amorphous WO3 with 4.1 OH per nm² (a model of tungsten's native oxide), reaction O-H* + Ru(dmbd)(CO)3 → O-Ru(CO)3(dmbd·H)* (Ru(dmbd)(CO)3 = tricarbonyl(2,3-dimethylbutadiene)ruthenium), 1.46 nm² cell
functional: rev-vdW-DF2//r2SCAN+rVV10
remark: r2SCAN+rVV10 missed its lab check on barriers; a lower path may exist; one patch of a glass that a learned potential made
transition-state energy relative to the adsorbed state: 0.75 eV
apparent activation energy relative to the separated reactants: 0.05 eV

OH-terminated amorphous HfO2 (6.7 OH nm⁻²), reaction RuCpEt(CO)2 → Ru(C5H5)(CO)2* + Et* (RuCpEt(CO)2 = dicarbonyl(cyclopentadienyl)(ethyl)ruthenium), lateral cell area: 1.19 nm²
functional: optB88-vdW//r2SCAN+rVV10
remark: r2SCAN+rVV10 missed its lab check on barriers; a lower path may exist; a structure isn't fully relaxed; one patch of a glass that a learned potential made; the saddle may be that of another motion
transition-state energy relative to the adsorbed state: 2.43 eV
apparent activation energy relative to the separated reactants: 1.28 eV

clean silicon (001) surface with a 2×1 reconstruction, reaction NH3(g) → NH2* + H* (dissociative adsorption) at the two atoms of one dimer (bare Ge and bare Ge), 2.36 nm² slab cell
functional: rev-vdW-DF2//r2SCAN+rVV10
remark: r2SCAN+rVV10 missed its lab check on barriers; the adsorbed state is at another site
forward reaction barrier from the adsorbed state: 1.70 eV

TiN(111), with a full layer of NH in the places of the next N, reaction N-H* + SiMe3(NMe2) → N-SiMe3* + HNMe2 (first ligand exchange), 0.93 nm² slab cell
functional: r2SCAN+rVV10
remark: this method missed its lab check on barriers
forward reaction barrier from the adsorbed state: 2.56 eV
TS energy vs. separated reactants: 1.90 eV
reverse reaction barrier relative to the adsorbed product state: 1.67 eV
overall energy barrier including desorption (largest rise from any state to a later one): 2.56 eV

otherwise H-covered Ge(001)-2×1, reaction SiH2Cl* + H* → SiH2* + HCl(g) (elimination from an adsorbed fragment; the group's Cl leaves with the other site's H) at neighbouring atoms of two dimers in one row (Ge-SiH2Cl and Ge-H), 2.56 nm² cell
functional: rev-vdW-DF2//r2SCAN+rVV10
remark: not checked against measurements
E_a from the start of the path: 2.28 eV

Si(100)-(2×1), with one Cl on each dimer atom, etch step (*Ge)2SiCl2 + Cl(g) → (*Ge)SiCl3 + *Ge• (Cl• breaking the Si-Ge back bond, from the Si side; once the site has reacted with 1 Cl2; Ge in place of two of the site's Si neighbours), 1.18 nm² cell
functional: HSE06-D3(BJ)//r2SCAN+rVV10 with a ωB97M-V cluster correction
remark: r2SCAN+rVV10 missed its lab check on barriers; includes the strain of a crowded layer; semilocal DFT tends to lower or remove radicals' barriers; the path was followed in a higher electronic state; the saddle may be that of another motion
intrinsic barrier from the adsorbed state: 0.05 eV
reverse reaction barrier: 2.57 eV

hydroxylated (-111) surface of monoclinic ZrO2, with 4.5 bridging OH groups per nm², reaction O-H* + RuCpEt(CO)2 → O-Ru(C5H5)(CO)2* + C2H6 (RuCpEt(CO)2 = dicarbonyl(cyclopentadienyl)(ethyl)ruthenium), lateral cell area: 1.33 nm²
functional: rev-vdW-DF2//r2SCAN+rVV10
remark: r2SCAN+rVV10 missed its lab check on barriers; the saddle may be that of another motion
transition-state energy relative to the adsorbed state: 1.65 eV
apparent activation energy relative to the separated reactants: 0.94 eV

amorphous Ta2O5 with 4.7 OH per nm², reaction O-[C3H9Si]* + Ru(EtCp)2 → O-Ru(EtCp)* + [C3H9Si]EtCp (Ru(EtCp)2 = bis(ethylcyclopentadienyl)ruthenium) at a full inhibitor layer of (dimethylamino)trimethylsilane (bound by SiMe3(NMe2) + H* → SiC3H9* + C2H7N; 3.9 per nm²), less one molecule per cell,, 1.27 nm² cell
functional: HSE06-D3(BJ)//r2SCAN+rVV10
remark: not checked against measurements; a higher saddle may lie on the way; crowded by its periodic images; from a constrained structure, not a true saddle; one patch of a glass that a learned potential made; the slab has a lower form
transition-state energy relative to the adsorbed state: 3.21 eV

α-cristobalite SiO2(101) with 4.9 single silanols per nm², reaction O-Hf(NEtMe)3* + H2O + H2O → O-Hf(NEtMe)2(OH)* + HNEtMe + H2O (co-reactant's ligand exchange; following O-H* + Hf(NEtMe)4 → O-Hf(NEtMe)3* + HNEtMe; the grafted Hf is bonded to one O and one OH of the surface), 1.63 nm² cell
functional: rev-vdW-DF2//r2SCAN+rVV10
remark: r2SCAN+rVV10 missed its lab check on barriers
forward reaction barrier from the adsorbed state: 0.42 eV
TS energy vs. separated reactants: -0.82 eV
reverse reaction barrier relative to the adsorbed product state: 0.58 eV
overall energy barrier including desorption (largest rise from any state to a later one): 1.02 eV

β-Si3N4(0001) surface terminated with 6.0 OH nm⁻² and 6.0 NH nm⁻², reaction N-H* + Hf(NMe2)4 → N-Hf(NMe2)3* + HNMe2 (Hf(NMe2)4 = tetrakis(dimethylamido)hafnium), lateral cell area: 1.50 nm²
functional: rev-vdW-DF2//r2SCAN+rVV10
remark: r2SCAN+rVV10 missed its lab check on barriers; from a constrained structure, not a true saddle; the slab has a lower form
transition-state energy relative to the adsorbed state: 0.71 eV
apparent activation energy relative to the separated reactants: -0.16 eV

adsorbate-free Mo(110), reaction Ta(NMe2)5 → Ta(NMe2)4* + NMe2* (dissociative adsorption), 1.12 nm² slab cell
functional: r2SCAN+rVV10
remark: this method missed its lab check on barriers; a higher saddle may lie on the way; no saddle was found
E_a from the start of the path: 0.00 eV

otherwise H-passivated Si(001)-2×1 surface, reaction SiHCl3(g) → SiHCl2* + Cl* (dissociative adsorption; SiHCl2 goes to the Si atom and Cl to the Sb atom) at the two atoms of one dimer (bare Si and bare Sb), 2.36 nm² slab cell
functional: rev-vdW-DF2//r2SCAN+rVV10
remark: r2SCAN+rVV10 missed its lab check on barriers; a lower path may exist; other bonds change too; the surface rearranged as it relaxed
E_a from the start of the path: 0.78 eV
TS energy vs. separated reactants: 0.41 eV
E_a,rev: 0.55 eV
overall activation energy, largest rise from any state to a later one: 0.78 eV

β-ZrF4(100) surface, ligand transfer F* + AlCl(CH3)2 → CH3* + AlFCl(CH3), which hands CH3 to a top Zr atom (originally bonded to 6 F; already with 2 CH3 in place of as many F), lateral cell area of 1.54 nm²
functional: r2SCAN+rVV10
remark: this method missed its lab check on barriers; a higher saddle may lie on the way; a lower path may exist; the barrier may be largely the molecule's release from another site; the saddle may be that of another motion
intrinsic barrier from the adsorbed state: 2.13 eV
E_TS relative to the separated reactants: 0.53 eV
activation energy of the reverse reaction, measured from an intermediate: 1.21 eV

bare C54-TiSi2(001), etch step HCl(g) → Cl (on 1 Ti) + H (on 1 Si and 1 Ti) (HCl breaking its H-Cl bond), 1.57 nm² cell
functional: rev-vdW-DF2//r2SCAN+rVV10
remark: not checked against measurements; the surface is metastable, as it has a lower form
intrinsic barrier from the adsorbed state: 0.01 eV
E_TS relative to the separated reactants: -0.50 eV
reverse reaction barrier: 1.42 eV

amorphous RuO2 film on Ru(0001) bearing 3.8 OH/nm² (model of the native oxide on Ru), reaction O-H* + RuO4 → O* and (RuO4·H)*, lateral cell area: 1.57 nm²
functional: r2SCAN+rVV10
remark: this method missed its lab check on barriers; a structure isn't fully relaxed; includes a rearrangement of the surface; its electronic state is in doubt; one patch of a glass that a learned potential made; other bonds change too
transition-state energy relative to the adsorbed state: 1.01 eV

otherwise clean Si(001)-2×1, with one Sn atom in the nearest like top site that isn't bonded to the site, reaction H* + H* → H2(g) (recombinative desorption) at the two atoms of one dimer (Si-H and Si-H), 2.36 nm² cell
functional: rev-vdW-DF2//r2SCAN+rVV10
remark: r2SCAN+rVV10 missed its lab check on barriers
activation energy: 2.30 eV
reverse reaction barrier relative to the adsorbed product state: 0.61 eV